Calculated properties

ωB97M-V/SMD//B3LYP-D4 predicts that the second transition state in the aqueous oxidation of the Si-As bond of SiH2(OH)-AsH2 (a cluster model of arsenic-doped silicon) by H2O2 (3 further explicit waters, etchant at 1 mol/L, multistep oxidation; at this point: As-O forms, Si-As breaks, O-O breaks and 2 H transfers) has a Wiberg bond index of the Si–As bond to the leaving group of 0.65, a net atomic charge of the silicon centre from intrinsic atomic orbitals of 1.10 e and a leaving As atom charge (IAO) of -0.26 e. ωB97M-V/SMD//B3LYP-D4 predicts that the first intermediate in the aqueous cleavage of the Si-As bond of Si(OH)3-AsH2 (a cluster model of arsenic-doped silicon) by F⁻ (3 further explicit waters, etchant at 1 mol/L, associative path; at this point: adduct) has a Wiberg bond index of the Si–As bond to the leaving group of 0.83, a net atomic charge of the silicon centre from intrinsic atomic orbitals of 1.64 e, a leaving As atom charge (IAO) of -0.20 e and a Si-F Wiberg bond order (new bond) of 0.45. ωB97M-V/SMD//B3LYP-D4 predicts that the first intermediate in the aqueous cleavage of the Si-As bond of SiH2(OH)-AsH2 (a cluster model of arsenic-doped silicon) by OH⁻ (3 further explicit waters, etchant at 1 mol/L, associative path; at this point: adduct) has a Wiberg bond index of the Si–As bond to the leaving group of 0.58, a net atomic charge of the silicon centre from intrinsic atomic orbitals of 1.16 e and a leaving As atom charge (IAO) of -0.43 e.